Computed values

Task: estimate the LAK on r2SCAN geometries result for a Ga atom (bonded to 4 O; 3.74 Å from the defect) at interstitial H (charge -1; as a hydroxyl; nearest metals In at 2.5 Å, Zn at 2.5 Å, In at 2.9 Å, Zn at 3.0 Å and In at 3.2 Å) in amorphous indium gallium zinc oxide with an atomic ratio of In:Ga:Zn = 2:2:1 (remark: such values missed their lab check; a learned potential made the glass; metals trap two of the electrons, and in HSE06 such forms are almost never as stable as charge +1; includes a lasting rearrangement of the glass; the sign means little, as η is near 1).
Answer: gallium-71 quadrupolar coupling C_Q 17.0 MHz